DFT results

Task: estimate the HSE06 result for TlAgMgCdSe4 [Pc].
Answer: theoretical band gap 1.17 eV

Task: estimate the r2SCAN result for InSn4Te2 [R3m].
Answer: shear modulus 17 GPa and Young's modulus 42 GPa

Task: estimate the r2SCAN result for triclinic intermetallic PdBi₃ [P1̄, No. 2] (no spin).
Answer: formation energy -0.10 eV per atom

Q: What does r2SCAN, harmonic give for monoclinic Li₁₂Mg₃Hf₂Zr₇N₁₈ [C2/m, No. 12]?
A: The lowest optical phonon at Γ (negative if imaginary) by r2SCAN is 67 cm⁻¹, the highest phonon at Γ without the LO shift by r2SCAN is 706 cm⁻¹, the lowest phonon among the waves that double the cell (negative if imaginary) by r2SCAN is 43 cm⁻¹, the most imaginary phonon (negative, or 0 if there is none) by r2SCAN is 0 cm⁻¹, the top of the phonon spectrum by r2SCAN is 706 cm⁻¹ and the mean phonon frequency by r2SCAN is 403 cm⁻¹.

Task: estimate the r2SCAN+rVV10 result for monoclinic lithium magnesium tin selenide (Li₂MgSnSe₄) [P2₁, No. 4].
Answer: net magnetic moment 0.00 μB per atom

Q: What does the study of doping limits (r2SCAN, against HSE06's band edges) give for monoclinic bismuth copper magnesium oxide (BiCu₃Mg₂O₆) [C2/m, No. 12]?
A: The p-type doping limit above the valence-band top is -0.03 eV and the n-type doping limit below the conduction-band bottom is -0.50 eV.

Task: estimate the r2SCAN+rVV10 result for orthorhombic lithium titanium selenide (Li₄TiSe₄) [Pnma, No. 62].
Answer: density 3.32 g/cm³, energy above competing phases 29 meV/atom and cohesive energy 3.82 eV/atom

Task: estimate the r2SCAN result for a (101) slab of monoclinic sodium silver gallium oxide (NaAgGa₂O₄) [Pc, No. 7].
Answer: surface energy 1.11 J/m²

Task: estimate the r2SCAN result for hexagonal Zr₃Ru₃SiP₂ [P6̄2m, No. 189].
Answer: density 7.99 g/cm³, energy above competing phases -41 meV/atom, cohesive energy 6.45 eV/atom and states at Fermi level 0.47 per eV per atom

Task: estimate the r2SCAN result for the (01-11) surface of Ni2Ga2Ge [P-3m1] (no spin).
Answer: work function 4.29 eV

Task: estimate the r2SCAN+rVV10 result for Cs2BeI4 [C2/m].
Answer: density 4.26 g/cm³, energy above competing phases 35 meV/atom and cohesive energy 2.93 eV/atom

Task: estimate the r2SCAN+rVV10 result for the (-331) surface of SnGe5 [P-1].
Answer: surface energy 1.22 J/m²

Q: What does r2SCAN give for SrReO4 [I41/a]?
A: The volume is 14.8 Å³ per atom.

Task: estimate the r2SCAN result for trigonal titanium mercury lead boride (Ti₁₀Hg₂PbB₁₆) [P3m1, No. 156].
Answer: bulk modulus 192 GPa

Q: What does r2SCAN give for CuSi2N3 [Cc]?
A: The formation energy is -0.82 eV per atom.

Task: estimate the r2SCAN result for triclinic cesium barium titanium oxide (Cs₈BaTi₂O₉) [P1̄, No. 2].
Answer: volume 25.3 Å³ per atom

Task: estimate the r2SCAN result for orthorhombic zinc silicon phosphide [Pna2₁, No. 33].
Answer: density 3.41 g/cm³, energy above competing phases 8 meV/atom and cohesive energy 3.62 eV/atom
As measured, ZnSiP2 (I-42d) has a density of 3.39 g/cm³ (X-ray).

Task: estimate the r2SCAN+rVV10 result for monoclinic BC₃₅N₂ [Cm, No. 8].
Answer: volume 8.6 Å³ per atom

Q: What does PBEsol give for Ca3Ga2Ge3O12 [Ia-3d]?
A: The bulk modulus is 140 GPa.
As measured, it has a bulk modulus of 165 GPa (garnet, single crystal, from measured elastic constants, Brillouin scattering).

Task: estimate the r2SCAN+U result for a (010) slab of orthorhombic calcium titanium oxide (Ca₂Ti₅O₉) [Pmm2, No. 25].
Answer: adsorption energy of CO on a metal or metalloid ion -0.47 eV

Task: estimate the HSE06 result for rhombohedral Cu₆Mg₃As₄S₁₂ [R3, No. 146].
Answer: theoretical band gap 2.00 eV

Q: What does RPBE give for ErRu3Si2 [Imma] (compare: mixture) (remark: 4f moments left out)?
A: The largest moment on an atom in RPBE is 0.00 μB.

Task: estimate the r2SCAN result for orthorhombic manganese gallium carbide (Mn₃GaC) [Cmcm, No. 63].
Answer: density 6.95 g/cm³, energy above competing phases -26 meV/atom, cohesive energy 4.21 eV/atom and states at Fermi level 0.47 per eV per atom

Task: estimate the r2SCAN result for a (116) slab of tetragonal yttrium iron nickel silicide (YFeNiSi₂) [I4̄m2, No. 119].
Answer: surface energy 1.74 J/m²

Task: estimate the r2SCAN result for hexagonal scandium hafnium germanide (Sc₃Hf₂Ge₃) [P6₃/mcm, No. 193].
Answer: shear modulus 72 GPa and Young's modulus 177 GPa

Task: estimate the r2SCAN result for a (210) slab of orthorhombic lanthanum niobium oxide (LaNbO₃) [Pnma, No. 62].
Answer: work function 2.88 eV

Q: What does r2SCAN give for tetragonal Cu₃ZnGa₂Si₅AsP₁₂ [I4̄, No. 82]?
A: The formation energy is -0.30 eV per atom.

Q: What does r2SCAN give for tetragonal zirconium nitride (Zr₄N₅) [I4/m, No. 87]?
A: The net magnetic moment is 0.00 μB per atom.

Task: estimate the HSE06 result for monoclinic lithium calcium yttrium oxide (LiCa₃YO₅) [C2, No. 5].
Answer: theoretical band gap 5.38 eV

Q: What does r2SCAN give for triclinic magnesium indium technetium oxide (MgIn₁₄TcO₂₄) [P1, No. 1]?
A: The bulk modulus is 168 GPa.

Q: What does r2SCAN give for tetragonal intermetallic Ta₃Ru₈Al₅ [I4/mmm, No. 139]?
A: The mean energy of a set of vacancies is 3.10 eV.

Task: estimate the HSE06 result for monoclinic Hf₂N₂Te [C2/c, No. 15].
Answer: theoretical band gap 1.99 eV